Computed values

| compound | symmetry | system | functional | remark | result |
|---|---|---|---|---|---|
| hexagonal CGaNbTi | P6₃mc, #186 | substitutional Al on the Ga site (AlGa), x_Al = 25% | DFT (LDA) | - | D(E) averaged from about 0.4 eV below to about 0.4 eV above EF 0.332 states/eV per atom |
| Mg2PdAu6 | C2/m | - | vdW-DF3-opt1 | - | calculated energy band gap 0.0 eV |
| cesium bromide | - | thin film exposing the (101̄0) face, approx. thickness 13 Å, K instead of the outermost Cs | DFT (r2SCAN) | - | ionization energy 5.7 eV |
| monoclinic AlCl₄Hg₂In | Cm, #8 | substitutional Tl on the In site (TlIn), 1-in-4 replacement | DFT (r2SCAN) | - | a 6.173 Å; lattice parameter b 13.18 Å; cell parameter along the c axis 6.351 Å; average distance from the impurity site to the 8 nearest atoms 3.292 Å; volumetric strain based on volume per atom 0.723 % |
| tetragonal Ru₃Sc₄Si | P4/mmm, #123 | neutral interstitial O atom (Oᵢ), 32-atom supercell | hybrid DFT (HSE06) | - | D(E) averaged from about 0.4 eV below to about 0.4 eV above EF 0.349 states/eV per atom |
| orthorhombic Ag₂GeS₂Se | Cmc2₁, #36 | - | r2SCAN+D3(BJ) | - | calculated direct gap Eg,dir 0.881 eV |
| tetragonal Al₂CuIr₂NiZr₂ | P4̄m2, #115 | neutral Ir-on-Al antisite defect (IrAl), 32-atom simulation cell, with respect to the elemental phases | DFT-PBEsol | - | ΔEf 1.4 eV |
| RbWCl6 | R-3m | - | optPBE-vdW | doubtful: a missing or small moment may come from starting with too little spin, or none | calculated energy band gap 0.0 eV |
| orthorhombic AuCu₂La | Cmcm, #63 | - | PET-MAD-S 1.6 (machine-learned potential) | - | volume 19 Å³/atom |
| tetragonal Al₂CrCu | P4/mmm, #123 | - | DFT (LDA) | - | D(E) averaged from about 0.4 eV below to about 0.4 eV above EF 0.608 states/eV per atom; spin polarization near EF 8.20 %; largest on-site spin moment 1.087 μB |
| SnTeS4 | Pmn21 | sheet, 3 layers | DFT (LDA) | - | directional harmonic mean hole mass ⟨1/mh*⟩⁻¹ 0.549 mₑ |
| rhombohedral CdHgTe₇Zn₅ | R3m, #160 | neutral Zn vacancy (VZn) (site 1 of 5), 42-atom supercell | PBEsol+D3 | - | calculated E_gap (HOMO-LUMO) 0.000 eV |
| AuIn₄Rh | - | thin film exposing the (101) face, thickness ≈ 7 Å, indexed as {111} in the underlying cubic cell, Ga substituted for the outermost In | DFT (r2SCAN) | doubtful | D(E) averaged from about 0.2 eV below to about 0.2 eV above EF 0.596 states/eV per atom |
| tetragonal BCaGe₂Ru₂ | P4/mmm, #123 | neutral B vacancy (VB), 24-atom simulation cell, with respect to the elemental phases | PET-OMat-S (machine-learned potential) | - | ΔEf -0.3 eV |
| LiBeN | P21/c | (001) surface, 11.8 Å film | r2SCAN+D3(BJ)-ATM | - | conduction band minimum below the vacuum level 3.1 eV |
| Hf3S5Te | P31m | sheet, 4 layers | DFT (r2SCAN) | doubtful | ionization energy 6.0 eV |
| orthorhombic CdMg₃O₄ | Cmmm, #65 | substitutional N on the O site (NO) (next to 1 Cd and 5 Mg), 1-in-16 replacement | DFT-PBEsol | - | ΔE_sub 5.3 eV |
| tetragonal BaNPd | P4₂/mmc, #131 | substitutional C on the N site (CN), 1-in-8 replacement | hybrid DFT (HSE06) | - | D(E) averaged from about 0.4 eV below to about 0.4 eV above EF 0.342 states/eV per atom |
| InGa3Al2N6 | P31m | C substituting for N (next to 1 Al and 3 Ga), 1 in 18 | PBEsol+D3 | doubtful: it includes the strain energy of another functional's geometry | ΔE_sub 4.5 eV |
| hexagonal Ca₃Ge₂In₃Ir(101̄0) surface | P6̄2m, #189 | thickness t = 19.0 Å | DFT (r2SCAN) | - | D(E) averaged from about 0.2 eV below to about 0.2 eV above EF 0.579 states/eV per atom |
| Ca6MoO8 | Fm-3m | neutral O vacancy (6-fold site), 30-atom cell | hybrid DFT (HSE06) | - | D(E) averaged from about 0.4 eV below to about 0.4 eV above EF 0.087 states/eV per atom; spin polarization near EF 72.99 %; net magnetic moment of the simulation cell (spin only) 4 μB; largest on-site spin moment 1.309 μB |
| monoclinic Cd₄Se₅Sn | C2/m, #12 | - | OFR2 | - | D(E) averaged from about 0.4 eV below to about 0.4 eV above EF 0.111 states/eV per atom |
| tetragonal CoFeHfSi₂ | I4̄m2, #119 | neutral Co-on-Fe antisite defect (CoFe), 25-atom supercell | r2SCAN+rVV10 | - | D(E) averaged from about 0.4 eV below to about 0.4 eV above EF 0.438 states/eV per atom |
| orthorhombic CsHg₂Se₄Tl | I222, #23 | - | hybrid DFT (HSE06) | - | calculated energy band gap 2.1 eV |